Calculated properties

HSE06 hybrid DFT gives Be$_{4}$CdTe$_{5}$ [I-4m2] (uniaxially strained by +0.8% along [001]) an average transverse strain of -0.246 %.
r2SCAN meta-GGA predicts that Ga3AlAsSb3 [P3m1] (-1% uniaxial strain along [11-20]) has an average transverse strain of 0.221 %.
HSE06 hybrid DFT gives alpha-silver gallate [R-3m] (uniaxially strained by +2% along [11-20]) an average transverse strain of -0.439 %.
HSE06 hybrid DFT gives NiSiO$_{3}$ (nickel metasilicate) [R-3] (uniaxially strained by -2.25% along [0001]) an average transverse strain of 0.465 %.